Crystal  System  Functional  Remark  Result
amorphous indium gallium zinc oxide with an atomic ratio of In:Ga:Zn = 2:3:1  O atom (bonded to 2 In and 1 Ga; 3.72 Å from the defect) at interstitial H (charge -1; as H on metal; nearest metals Ga at 1.5 Å, Ga at 2.4 Å, Ga at 2.8 Å, Ga at 3.1 Å and Ga at 3.3 Å)  DFT (r2SCAN)  such values missed their lab check; a learned potential made the glass; usually not the lowest form at this charge; includes a lasting rearrangement of the glass  ¹⁷O quadrupolar coupling constant C_Q 6.07 MHz; asymmetry parameter of the nuclear quadrupole interaction 0.55
a-InGaO (In:Ga = 2:1)  O atom (bonded to 2 In and 1 Ga; 3.34 Å from the defect) at interstitial H (charge +1; as a hydroxyl; nearest metals Ga at 2.3 Å, In at 2.4 Å, Ga at 2.6 Å, In at 3.0 Å and In at 3.4 Å)  HSE06 on r²SCAN geometries  such values missed their lab check; a learned potential made the glass  ¹⁷O quadrupolar coupling constant C_Q 4.84 MHz
amorphous indium gallium zinc oxide with an atomic ratio of In:Ga:Zn = 2:1:1  O atom (bonded to 3 In and 1 Ga; 3.02 Å from the defect) at an O vacancy with one H 2.3 Å away (charge -1; as H on metal; the missing O was bonded to 1 In, 1 Ga and 1 Zn; the metals nearest to the vacant site are Ga at 1.6 Å, In at 1.8 Å, Zn at 2.6 Å, Zn at 2.9 Å and Ga at 3.4 Å)  DFT (r2SCAN)  such values missed their lab check; a learned potential made the glass; metals trap two of the electrons, and in HSE06 such forms are almost never as stable as charge +1  ¹⁷O quadrupolar coupling constant C_Q 1.76 MHz; asymmetry parameter of the nuclear quadrupole interaction 0.55
amorphous Ga-Zn oxide (Ga:Zn = 2:1)  O atom (bonded to 1 Ga and 2 Zn; 2.96 Å from the defect) at interstitial H (charge -1; as a hydroxyl; nearest metals Ga at 2.5 Å, Zn at 2.6 Å, Ga at 2.7 Å, Zn at 2.7 Å and Zn at 2.9 Å)  LAK on r²SCAN geometries  such values missed their lab check; a learned potential made the glass; metals trap two of the electrons; includes a lasting rearrangement of the glass  ¹⁷O quadrupolar coupling constant C_Q 4.58 MHz